{"formula": "B19 WIr", "case": "+1.5% biaxial strain in (100), no Poisson relaxation", "xc": "PET-OMat-S (machine-learned potential)", "remark": "without LO-TO splitting", "top optical phonon [cm-1]": 167}
{"formula": "ZrTaSn₂S₈", "sg": "C2/m", "xc": "TM", "density of states within about 0.4 eV of the Fermi level [states/eV per atom]": 0.262}
{"formula": "MgZrCuAg", "sg": "F4̄3m", "xc": "EAM (force field)", "bulk modulus [GPa]": 99}
{"formula": "ZrSc₃Au₄", "sg": "I4mm", "xc": "hybrid DFT (HSE06)", "remark": "doubtful: the cell and its end members may not have kept one structure", "energy of mixing from ZrAu and ScAu in the P4/nmm structure [meV/atom]": 52.37}
{"formula": "gamma-Nb4N3", "sg": "I4/mmm", "xc": "MS2", "calculated band gap [eV]": 0.00, "lab value": "Nb4N3 (tetragonal, I4/mmm): band gap = 0 eV (a metal, no gap)"}
{"formula": "ordered CdS₀.₇₅Te₀.₂₅", "sg": "Cm", "case": "-1.5% axial strain in the [100] direction", "xc": "HSEsol+SOC", "calculated smallest direct gap [eV]": 1.177, "energy relative to the unstrained cell [meV/atom]": 0.896, "uniaxial stress, positive in tension [GPa]": -0.706}
{"formula": "CrB-type VB", "sg": "Cmcm", "case": "-0.8% uniaxial strain along [010]", "xc": "DFT (r2SCAN)", "lowest optical phonon at the zone centre (negative if imaginary) [cm⁻¹]": 284.4}
{"formula": "NaTaF₆ (sodium hexafluorotantalate)", "sg": "P4₂/mcm", "xc": "GW (G₀W₀@HSE06)", "calculated band gap [eV]": 11.23}